| compound | symmetry | case | functional | remark | result | lab value |
|---|---|---|---|---|---|---|
| Hf₂Se₃ (hafnium selenide) | No. 15 | (0 1 0) surface plane, 22.3 Å thick film | HSE | - | N(E) within ~0.2 eV of EF 0.405 states/eV per atom | - |
| KAuS3 | C2/c | (001) surface, 3.4 Å film | GGA-PBEsol | - | ionisation energy 5.08 eV | - |
| Li₂MgTiO₄ (lithium magnesium titanium oxide) | No. 119 | - | r²SCAN | doubtful | average electron effective mass 0.81 m_e | - |
| Sb₄SiSe₈ | No. 216 | - | GGA-PBEsol | - | mean atomic volume 28.5 Å³ per atom | - |
| monoclinic wolframite-type CuWO₄ | - | - | r²SCAN | not the ground state | formation energy -1.78 eV/atom | CuWO4 (P-1): formation enthalpy -1105 kJ/mol (298 K) |
| ordered PbSe₀.₇₅Te₀.₂₅ | No. 123 | (1 1 0) surface plane, 6.2 Å thick film | HSE | - | calculated direct band gap 1.673 eV | - |
| ZrGeO4 | I41/amd | - | r²SCAN | - | average electron effective mass 0.63 m_e | - |
| CoTeI | Pmmn | neutral I-on-Te antisite, 24-atom cell | rVV10 | - | N(E) within ~0.4 eV of EF 0.606 states/eV per atom; DOS spin polarization near EF -4.45 %; total spin moment ms of the cell 1.455 μ_B; maximum local spin moment 0.328 μ_B | - |
| SrRhNiGa₂ intermetallic | No. 119 | Co at the Rh position, sublattice concentration 1/5 | SOGGA | doubtful: it includes the strain energy of another functional's geometry | energy of substitution 1.03 eV | - |
| In2MnTeO8 | Cmmm | (010) surface, 10.4 Å film | HSE | - | maximum local spin moment 2.880 μ_B | - |
| LaZnRhGe₂ (lanthanum zinc rhodium germanide) | No. 119 | - | r2SCAN+SOC | - | formation energy -0.73 eV/atom | - |
| HfFe4Ge2 | P42/mnm | neutral Ge vacancy, 28-atom cell, from the pure elements | r²SCAN | - | formation energy 2.07 eV | - |